DFT results

crystal	symmetry	case	theory	result
Zr4V3N7	R3m	-	LDA	N(E) within ~0.4 eV of E<sub>F</sub> 0.577 states/eV per atom
ZrPd<sub>2</sub>In	P4/mmm, No. 123	-	HSE06	N(E) within ~0.2 eV of E<sub>F</sub> 0.414 states/eV per atom; mean Fermi velocity ⟨v<sub>F</sub>⟩ 4.694 10⁵ m/s
NaCuHgGeS<sub>4</sub>	C2, No. 5	-	PET-MAD-S 1.6 (machine-learned potential)	volume per atom 22.3 Å3/atom
LaYRuCu	F-43m, No. 216	(110) face, film 7.3 angstroms in thickness	r2SCAN	N(E) within ~0.2 eV of E<sub>F</sub> 0.702 states/eV per atom
MgMn2P2O8F2	P-1	neutral Mn vacancy (site 1 of 2), 30-atom cell	r2SCAN	calculated maximum bandgap in the neighbourhood of the Fermi energy 0.903 eV; calculated E<sub>LUMO</sub> − E<sub>HOMO</sub> 0.903 eV
MgMnPd<sub>6</sub>	I4mm, No. 107	neutral V<sub>Mg</sub> defect, calculated in a cell of 32 atoms	HSE06	largest atomic spin magnetic moment 4.480 Bohr magnetons
AgCuF6	R-3	(11-20) surface, 7.9 Å film	HSE06	EA 8.89 eV
ordered Mg<sub>0.5</sub>Zn<sub>0.5</sub>Se	Pm, No. 6	-	HSE06	formation enthalpy -1.13 eV atom⁻¹